DFT results

* CsKRb2Li4Te4 (I4mm, No. 107), +1.5% (001) biaxial strain, out-of-plane dimension fixed: r²SCAN average nearest-neighbor distance ⟨d_NN⟩ 3.159 Å, minimum first-shell distance around Cs 3.763 Å, largest Cs–ligand distance in the first coordination shell 3.821 Å
* AgY2ScC (P4/mmm), on the lattice of MgY2ScC: r²SCAN average nearest-neighbor distance ⟨d_NN⟩ 2.593 Å, avg. NN distance at the Ag site (12 neighbors) 3.448 Å
* InPbI2Br (Cm, No. 8), cell parameters taken from InSnI2Br: r²SCAN average nearest-neighbor distance ⟨d_NN⟩ 3.106 Å, Pb-site bond distance averaged over the first neighbor shell 3.128 Å
* Cu2HgSiSe4 (I-42m), -4.5% biaxial strain in the (001) plane, other dimensions held: HSE average nearest-neighbor distance ⟨d_NN⟩ 2.320 Å, minimum first-shell distance around Se 2.252 Å, largest Se–ligand distance in the first coordination shell 2.590 Å
* In3GaPSb3 (Pm, No. 6), sheared by +1.5% between the [001] and [010] axes: r²SCAN average nearest-neighbor distance ⟨d_NN⟩ 2.631 Å, minimum first-shell distance around P 2.451 Å, largest P–ligand distance in the first coordination shell 2.672 Å
* Ca2LaAlN (P4/mmm, No. 123), cell parameters taken from Ca2LaInN: r²SCAN average nearest-neighbor distance ⟨d_NN⟩ 2.706 Å, avg. NN distance at the Al site (12 neighbors) 3.540 Å
* beta-GaS, sheared by +3.6% between the [1-100] and [0001] axes: HSE06+D3 average nearest-neighbor distance ⟨d_NN⟩ 2.326 Å, minimum first-shell distance around Ga 2.326 Å, largest Ga–ligand distance in the first coordination shell 2.455 Å
* HgGaBr4 (P-1, No. 2), cell parameters taken from HgGaCl4: r2SCAN+D3(BJ) average nearest-neighbor distance ⟨d_NN⟩ 2.358 Å, Br-site bond distance averaged over the first neighbor shell 2.386 Å
* Ti2CuPd5 (I4/mmm, No. 139), -3.6% (001) biaxial strain, out-of-plane dimension fixed: r²SCAN average nearest-neighbor distance ⟨d_NN⟩ 2.670 Å, minimum first-shell distance around Pd 2.670 Å, largest Pd–ligand distance in the first coordination shell 2.674 Å
* BaPdNiSi (R3m), on the lattice of BaPdNiGa: r²SCAN average nearest-neighbor distance ⟨d_NN⟩ 2.664 Å, avg. NN distance at the Si site (6 neighbors) 2.517 Å
* Pd5In (P4/mmm, No. 123), cell parameters taken from Au5In: r²SCAN average nearest-neighbor distance ⟨d_NN⟩ 2.835 Å, avg. NN distance at the Pd site (10 neighbors) 2.900 Å
* WAu5 (Cmmm, No. 65), cell parameters taken from WIr5: r²SCAN average nearest-neighbor distance ⟨d_NN⟩ 2.710 Å, avg. NN distance at the Au site (12 neighbors) 2.735 Å
* ScNiCoIn (F-43m), on the lattice of ScIrCoIn: r²SCAN average nearest-neighbor distance ⟨d_NN⟩ 2.733 Å, avg. NN distance at the Ni site (8 neighbors) 2.733 Å
* CdSnGeZnO4 (Pm), +4.5% shear strain between [010] and [001]: r²SCAN average nearest-neighbor distance ⟨d_NN⟩ 1.999 Å, minimum first-shell distance around Ge 1.932 Å, largest Ge–ligand distance in the first coordination shell 2.577 Å
* Mg3ZnO4 (Pmmm, No. 47), +2.4% (001) biaxial strain, out-of-plane dimension fixed: r²SCAN average nearest-neighbor distance ⟨d_NN⟩ 2.129 Å, minimum first-shell distance around Mg 2.113 Å, largest Mg–ligand distance in the first coordination shell 2.158 Å
* defect chalcopyrite CdGa2Te4, cell parameters taken from MgGa2Te4: r²SCAN average nearest-neighbor distance ⟨d_NN⟩ 2.666 Å, avg. NN distance at the Cd site (4 neighbors) 2.838 Å
* Pb3SeTe2 (Immm, No. 71), +2% (001) biaxial strain, out-of-plane dimension fixed: HSE average nearest-neighbor distance ⟨d_NN⟩ 3.199 Å, minimum first-shell distance around Se 3.134 Å, largest Se–ligand distance in the first coordination shell 3.274 Å
* Cu3SbS4 (I-42m, No. 121), cell parameters taken from Cu3SbSe4: r²SCAN average nearest-neighbor distance ⟨d_NN⟩ 2.434 Å, avg. NN distance at the S site (4 neighbors) 2.451 Å
* A15 Ti3Ir (Pm-3n), +3.6% biaxial strain in the (001) plane, other dimensions held: r²SCAN average nearest-neighbor distance ⟨d_NN⟩ 2.619 Å, minimum first-shell distance around Ir 2.814 Å, largest Ir–ligand distance in the first coordination shell 2.892 Å
* TiRu2Al3 (P4/mmm), on the lattice of TiCo2Al3: r²SCAN average nearest-neighbor distance ⟨d_NN⟩ 2.517 Å, avg. NN distance at the Ru site (8 neighbors) 2.487 Å
* Ta2V2WMo (P4mm, No. 99), cell parameters taken from Ta2V2WCr: r²SCAN average nearest-neighbor distance ⟨d_NN⟩ 2.647 Å, avg. NN distance at the Mo site (14 neighbors) 2.859 Å
* YPdAs (F-43m, No. 216), cell parameters taken from YPdSb: r²SCAN average nearest-neighbor distance ⟨d_NN⟩ 2.848 Å, avg. NN distance at the As site (4 neighbors) 2.848 Å
* infinite-layer SrCuO2 (P4/mmm, No. 123), sheared by +4.5% between the [110] and [001] axes: r²SCAN average nearest-neighbor distance ⟨d_NN⟩ 2.106 Å, minimum first-shell distance around Sr 2.565 Å, largest Sr–ligand distance in the first coordination shell 2.647 Å
* Ca2HfVN4 (P2/m, No. 10), cell parameters taken from Ca2HfTaN4: r²SCAN average nearest-neighbor distance ⟨d_NN⟩ 2.239 Å, avg. NN distance at the V site (6 neighbors) 2.157 Å
* α-SnS (Pnma, No. 62), -2.25% (001) biaxial strain, out-of-plane dimension fixed: r²SCAN average nearest-neighbor distance ⟨d_NN⟩ 2.620 Å, minimum first-shell distance around Sn 2.620 Å, largest Sn–ligand distance in the first coordination shell 2.646 Å
* Sn2AsI (R-3m, No. 166), cell parameters taken from Pb2AsI: r²SCAN average nearest-neighbor distance ⟨d_NN⟩ 3.105 Å, avg. NN distance at the Sn site (3 neighbors) 2.967 Å
* Zr2NbMo5 (C2/m, No. 12), cell parameters taken from Ti2NbMo5: r²SCAN average nearest-neighbor distance ⟨d_NN⟩ 2.712 Å, avg. NN distance at the Zr site (14 neighbors) 2.928 Å
* In2Al4N3As3 (P3m1, No. 156), cell parameters taken from In2Al4N3P3: r²SCAN average nearest-neighbor distance ⟨d_NN⟩ 2.106 Å, avg. NN distance at the As site (4 neighbors) 2.352 Å
* AgRhCuSi (F-43m, No. 216), cell parameters taken from IrRhCuSi: r²SCAN average nearest-neighbor distance ⟨d_NN⟩ 2.537 Å, avg. NN distance at the Ag site (8 neighbors) 2.537 Å
* In3GaP2As2 (Amm2, No. 38), sheared by +3.38% between the [100] and [010] axes: HSE average nearest-neighbor distance ⟨d_NN⟩ 2.503 Å, minimum first-shell distance around P 2.467 Å, largest P–ligand distance in the first coordination shell 2.588 Å
* BaCa3Zn4Ge4 (C2/m, No. 12), -2.4% uniaxial deformation along [001], cell otherwise fixed: r²SCAN average nearest-neighbor distance ⟨d_NN⟩ 2.693 Å, minimum first-shell distance around Ca 3.127 Å, largest Ca–ligand distance in the first coordination shell 3.394 Å
* MoSnS3Se (C2/m, No. 12), cell parameters taken from ZrSnS3Se: r²SCAN average nearest-neighbor distance ⟨d_NN⟩ 2.479 Å, avg. NN distance at the Mo site (6 neighbors) 2.498 Å